Calculated properties

crystal  case  method  remark  ¹⁷O quadrupole coupling C_Q (eQV_zz/h) [MHz]  EFG tensor asymmetry
amorphous indium gallium zinc oxide with an atomic ratio of In:Ga:Zn = 3:1:2  O atom (bonded to 1 In and 2 Ga; 2.75 Å from the defect) at an O vacancy holding two H (charge 0; as two H on metals; the missing O was bonded to 4 In; nearest metals In at 2.1 Å, In at 2.2 Å, In at 2.5 Å, In at 2.5 Å and Ga at 3.6 Å)  DFT-r2SCAN  such values missed their lab check; a learned potential made the glass  5.71  0.21
amorphous Ga-Zn oxide (Ga:Zn = 5:1)  O atom (bonded to 3 Ga; 3.53 Å from the defect) at an O vacancy (charge 0; the missing O was bonded to 3 Ga; nearest metals Ga at 1.2 Å, Ga at 1.7 Å, Ga at 2.6 Å, Ga at 3.1 Å and Ga at 3.1 Å)  DFT-r2SCAN  such values missed their lab check; a learned potential made the glass; includes a lasting rearrangement of the glass  5.34  0.54